Computed values

According to r2SCAN+U shifted to the HSE06 gap, trigonal FePtGaO₆ (P-31c) has a n(E ⊥ c) at 589 nm of 0.90 and a n_c(589 nm) of 0.96.

At the r2SCAN+U shifted to the HSE06 gap level, monoclinic Li₂Fe₃SnO₈ (Cc) shows a principal refractive index at 589 nm (32° from a) of 1.77, a refractive index at 589 nm at 31° to the c axis of 2.05 and a refractive index along the b axis at 589 nm of 2.53.

According to r2SCAN shifted to the HSE06 gap, orthorhombic cesium permanganate (Pnma) has a refractive index n_a at 589 nm of 2.10, a refractive index along the b axis at 589 nm of 2.09 and a n_c(589 nm) of 2.09.

At the r2SCAN+rVV10 shifted to the HSE06 gap level, CaAu2Br8 (I422) shows a n(E ⊥ c) at 589 nm of 2.45 and a n_c(589 nm) of 4.26.

According to r2SCAN+rVV10 shifted to the HSE06 gap, NaSr2PuTe4 (P2/m) has a refractive index at 589 nm at 53° to the c axis of 2.56, a refractive index along the b axis at 589 nm of 2.71 and a principal refractive index at 589 nm (34° from a) of 2.78.

According to r2SCAN+rVV10 shifted to the HSE06 gap, monoclinic Tl₂YP₂S₇ (C2/c) has a refractive index at 589 nm at 49° to the c axis of 2.45, a refractive index along the b axis at 589 nm of 2.55 and a principal refractive index at 589 nm (17° from a) of 2.57.

According to r2SCAN shifted to the HSE06 gap, monoclinic YTcO₄Br (C2/m) has a refractive index along the b axis at 589 nm of 2.04, a refractive index at 589 nm at 27° to the c axis of 2.25 and a principal refractive index at 589 nm (41° from a) of 2.29.

At the r2SCAN+U shifted to the HSE06 gap level, NiGa2MoO6 (C2/c) shows a principal refractive index at 589 nm (25° from a) of 2.10, a refractive index at 589 nm for light polarized at 20° to b of 2.12 and a refractive index at 589 nm at 25° to the c axis of 2.36.

At the r2SCAN shifted to the HSE06 gap level, monoclinic TlInCr₂O₈·2H₂O (C2/m) shows a principal refractive index at 589 nm (50° from a) of 2.10, a refractive index along the b axis at 589 nm of 2.16 and a refractive index at 589 nm at 26° to the c axis of 2.21.

At the r2SCAN shifted to the HSE06 gap level, rhombohedral Co₂Sn₃S₃ (R-3) shows a n(E ⊥ c) at 589 nm of 5.22 and a n_c(589 nm) of 4.86.

At the r2SCAN+rVV10 shifted to the HSE06 gap level, monoclinic NdTbCl₃ (C2/m) shows a refractive index along the b axis at 589 nm of 2.53, a principal refractive index at 589 nm (21° from a) of 1.82 and a refractive index at 589 nm at 48° to the c axis of 2.85.

According to r2SCAN+rVV10 shifted to the HSE06 gap, C16H8O3 (P-1) has a refractive index at 589 nm for light polarized at 25° to b of 1.54, a refractive index at 589 nm at 8° to the c axis of 2.00 and a principal refractive index at 589 nm (31° from a) of 2.90.

At the r2SCAN+rVV10 shifted to the HSE06 gap level, C7H14O6P2 (C2/c) shows a refractive index at 589 nm at 41° to the c axis of 1.56, a refractive index along the b axis at 589 nm of 1.57 and a principal refractive index at 589 nm (36° from a) of 1.59.

At the r2SCAN shifted to the HSE06 gap level, orthorhombic Na₂LiGaP₂ (Ibam) shows a refractive index n_a at 589 nm of 2.89, a refractive index along the b axis at 589 nm of 2.84 and a n_c(589 nm) of 3.09.

According to r2SCAN shifted to the HSE06 gap, hexagonal Ba₅Os₃O₁₅Cl (P6₃cm) has a n(E ⊥ c) at 589 nm of 2.17 and a n_c(589 nm) of 2.10.

According to r2SCAN+rVV10 shifted to the HSE06 gap, triclinic C₁₁H₁₀MoNO₄Pt (P-1) has a refractive index at 589 nm for light polarized at 39° to b of 2.12, a principal refractive index at 589 nm (20° from a) of 2.27 and a refractive index at 589 nm at 44° to the c axis of 2.79.

At the r2SCAN+U+rVV10 shifted to the HSE06 gap level, monoclinic Rb₂NaTiCl₆ (C2/m) shows a principal refractive index at 589 nm (28° from a) of 1.71, a refractive index along the b axis at 589 nm of 1.72 and a refractive index at 589 nm at 29° to the c axis of 1.73.

According to r2SCAN shifted to the HSE06 gap, alpha-Li₃Sc₂(PO₄)₃ has a refractive index along the b axis at 589 nm of 1.63, a principal refractive index at 589 nm (20° from a) of 1.64 and a refractive index at 589 nm at 56° to the c axis of 1.65.

According to r2SCAN+rVV10 shifted to the HSE06 gap, Zn2(O2)F4 (C2/m) has a principal refractive index at 589 nm (34° from a) of 1.46, a refractive index at 589 nm for light polarized at 29° to b of 1.48 and a refractive index at 589 nm at 26° to the c axis of 1.53.

At the r2SCAN+rVV10 shifted to the HSE06 gap level, Ba3B2Se6 (C2/m) shows a principal refractive index at 589 nm (27° from a) of 2.18, a refractive index at 589 nm at 16° to the c axis of 2.53 and a refractive index along the b axis at 589 nm of 2.56.

According to r2SCAN shifted to the HSE06 gap, tetragonal SrMnAsF (P4/nmm) has a n(E ⊥ c) at 589 nm of 3.17 and a n_c(589 nm) of 2.63.

According to r2SCAN+rVV10 shifted to the HSE06 gap, triclinic Na₂BiAuCl₆ (P1) has a refractive index at 589 nm at 16° to the c axis of 1.91, a refractive index at 589 nm for light polarized at 64° to b of 1.94 and a principal refractive index at 589 nm (29° from a) of 2.02.

At the r2SCAN shifted to the HSE06 gap level, monoclinic Cs₃Rb₂AtO₆ (C2/m) shows a refractive index n_a at 589 nm of 1.85, a refractive index along the b axis at 589 nm of 1.87 and a refractive index at 589 nm normal to the ab plane of 1.89.

According to r2SCAN shifted to the HSE06 gap + spin-orbit coupling, monoclinic LiYb₂Cl₅ (C2/c) has a refractive index at 589 nm normal to the bc plane of 1.87, a refractive index along the b axis at 589 nm of 1.89 and a n_c(589 nm) of 1.90.